| formula | space group | lab value | theory | remark | result |
|---|---|---|---|---|---|
| zinc titanium nitride | I-42d, #122 | - | r2SCAN shifted to the HSE06 gap | - | direct absorption onset at α = 1 μm⁻¹ 3.70 eV; calculated blueshift of the absorption onset from the bandgap 0.97 eV; direct absorption onset at α = 10 μm⁻¹ 3.97 eV; α_direct at λ = 589 nm 0.00 per μm; η_max of an ideal 0.5 μm thick solar cell (direct transitions only) 0.4 % |
| orthorhombic silver indium diselenide | - | AgInSe2 (I-42d): band gap 1.2 eV | r2SCAN+rVV10 | - | calculated band gap 0.49 eV |
| PdAg2Ga8 | C2/m, #12 | - | r2SCAN | - | imaginary part of the interband dielectric function at 0.5 eV 110; imaginary part of the interband dielectric function at 0.75 eV 79; imaginary part of the interband dielectric function at 1 eV 56; imaginary part of the interband dielectric function at 1.25 eV 50; imaginary part of the interband dielectric function at 1.5 eV 46; imaginary part of the interband dielectric function at 2 eV 32 |
| Rb2UO2Cl4 | C2/m, #12 | - | r2SCAN+rVV10 | - | number of 2p electrons per oxygen atom in filled states 4.4; occupied O 2p band centre relative to the VBM -2.56 eV; number of 3p electrons per chlorine atom in filled states 5.5; occupied Cl 3p band centre relative to the VBM -1.15 eV |
| UNiGa | P-62m | - | r2SCAN | - | orbital-resolved DOS at EF for U 6d (eV⁻¹ per U atom) 0.25; orbital-resolved DOS at EF for U 5f (eV⁻¹ per U atom) 0.89; orbital-resolved DOS at EF for Ni 3d (eV⁻¹ per Ni atom) 0.18; orbital-resolved DOS at EF for Ga 4s (eV⁻¹ per Ga atom) 0.010; orbital-resolved DOS at EF for Ga 4p (eV⁻¹ per Ga atom) 0.13 |
| Ca2La | Cmcm, #63 | - | r2SCAN | - | mean Bader atomic volume of calcium 27.4 Å^3; mean Bader atomic volume of lanthanum 60.3 Å^3 |
| Th2OsBr2 | R-3m, #166 | - | HSE06 | - | calculated band gap 0.00 eV |
| Mg2MnB6 | Pbam, #55 | - | r2SCAN | - | density of electronic states at εF 0.095 per eV per atom |
| Ba2SrPd | Immm | - | r2SCAN+rVV10 | metallic, and in good metals electrons carry most of the heat | ratio of bulk modulus to shear modulus 1.56; longitudinal wave speed cL 2.51 km s⁻¹; sound velocity vT (shear mode) 1.47 km s⁻¹; mean sound velocity vm 1.63 km s⁻¹; θ_Debye 134 K; minimal lattice thermal conductivity (k_min) 0.23 W m⁻¹ K⁻¹ |
| BaAgGe2 | Cmcm | - | r2SCAN | - | bare conduction-electron plasma energy Ep 4.18 eV; smallest principal Drude plasma energy ħω_p 2.44 eV; lowest plasmon energy ħω_pl 11.51 eV; fraction of incident sunlight absorbed by an opaque specimen 46 %; luminous transmittance T_lum for a 10 nm thin film 40 %; width of the photon-energy range with hyperbolic dispersion 0.00 eV |
| Ba2SrBi2 | P4/mbm, #127 | - | r2SCAN+rVV10 | - | reflectance (λ = 450 nm) 41 %; reflectance (λ = 550 nm) 38 %; reflectance (λ = 633 nm) 36 %; reflectance (λ = 650 nm) 35 % |
| Ti4Ni3Pd | R-3m, #166 | - | r2SCAN | - | magnetic transition temperature from mean-field theory (MFT) 348 K; θCW 346 K |
| C10H8O4 | P-1, #2 | - | HSE06 | - | calculated band gap 3.37 eV |
| HgAl2S4 | Fd-3m | - | HSE06 | - | calculated minimum direct band gap 2.37 eV; calculated Eg (with SOC) 2.33 eV; calculated lowest direct bandgap including spin-orbit interaction 2.33 eV |
| Sr3Ni2As4 | C2/m, #12 | - | r2SCAN | - | enthalpy of formation -0.92 eV atom⁻¹ |
| Mg6GaAl2 | C2/c, #15 | - | r2SCAN | - | Vzz(Ga) 7.49 ×10²¹ V/m²; (Vxx − Vyy)/Vzz at the Ga site 0.23; size of the Ga NMR quadrupolar coupling CQ 31.0 MHz; highest Ga NQR frequency 15.6 MHz; Vzz(Al) -0.81 ×10²¹ V/m²; (Vxx − Vyy)/Vzz at the Al site 0.70 |
| Tl4PaU3O12 | Im-3m, #229 | - | r2SCAN+U | - | average electron effective mass 2.80 m₀ |
| Ba2Pd2Al | R-3m | - | r2SCAN+rVV10 | - | real dielectric function ε1(633 nm) -3.3; imaginary part of the dielectric function at 633 nm 7.1 |
| C4H10AuO2PSe2 | Iba2, #45 | - | r2SCAN+rVV10 | - | number of 5d electrons per gold atom in filled states 9.6; occupied Au 5d band centre relative to the VBM -3.60 eV; number of 1s electrons per hydrogen atom in filled states 0.7; occupied H 1s band centre relative to the VBM -6.20 eV; number of 2p electrons per carbon atom in filled states 3.0; occupied C 2p band centre relative to the VBM -6.28 eV |
| PbTc2O3F6 | P-3m1, #164 | - | r2SCAN | - | bulk modulus −V(∂P/∂V) 99.4 GPa |
| La2Ag5Al3 | P-4m2, #115 | - | r2SCAN | - | number of 5d electrons per lanthanum atom in filled states 2.2; normalized first moment of the occupied La 5d projected density of states about EF -2.11 eV; number of 4f electrons per lanthanum atom in filled states 0.1; normalized first moment of the occupied La 4f projected density of states about EF -1.70 eV; number of 4d electrons per silver atom in filled states 9.8; normalized first moment of the occupied Ag 4d projected density of states about EF -5.10 eV |
| Rb3La2NpS6 | C2/m | - | HSE06 | - | calculated minimum direct band gap 2.15 eV |
| Zr2Sb | I4/mmm, #139 | - | r2SCAN | - | bulk modulus B0 113 GPa |
| YMg6Cu6 | Immm, #71 | - | r2SCAN | - | Bader partial charge averaged over Y sites 1.42 e; Bader partial charge averaged over Mg sites 1.39 e; Bader partial charge averaged over Cu sites -1.62 e |